CCHCHCCCO on the (211) surface of rhodium by rev-vdW-DF2 -> shortest interfacial C–Rh bond, adsorbate C to surface Rh 1.95 Å, shortest interfacial O–Rh bond, adsorbate O to surface Rh 2.17 Å, longest intra-adsorbate C-C bond length 1.46 Å, longest C-H bond length in the adsorbate 1.10 Å, C–O bond distance in the adsorbate 1.26 Å
missing O atom near the interface of amorphous Al2O3 with amorphous In3GaZn2O8, 4.2 Å from interface 2 in a-Al2O3, coordinated by 3 Al by HISS (remark: one site in one model; shallow levels aren't counted; a lower structure may be missing) -> lowest-formation-energy charge state across the whole amorphous In3GaZn2O8 band gap 2 e
lone Ni atom on a substrate-free pristine 1H-MoS2 single layer by HSE06+rVV10 on r2SCAN+rVV10 geometries (remark: the same calculation in r2SCAN+rVV10 missed its lab check) -> −ΔE_ads at the most stable site, relative to the free atom 2.31 eV, energy at the penetration transition state, referenced to the free atom 1.14 eV
C11b MoSi2 (311) twin boundary by DFT (r2SCAN) -> nearest-neighbor Mo-Mo distance (shortest) 2.83 Å, shortest Mo-Si contact 2.36 Å, nearest-neighbor Si-Si distance (shortest) 2.36 Å